| Crystal | Case | Method | Remark | Principal ¹¹⁵In hyperfine coupling constant of smallest magnitude [MHz] | Principal ¹¹⁵In hyperfine coupling constant of intermediate magnitude [MHz] | Largest-magnitude principal value of the ¹¹⁵In hyperfine tensor [MHz] |
|---|---|---|---|---|---|---|
| bixbyite indium oxide | N_O–Zn_In center, charge -1, spin 1/2, on the In site with 6 O at a mean 2.19 Å, about C1 symmetry, nucleus: In with 1 N at 2.11 Å and 5 O at 2.20 to 2.23 Å, 2.11 Å from the atom with the most spin | hybrid DFT (HSE06) | the isotropic part lacks core polarization | -219 | -221 | -229 |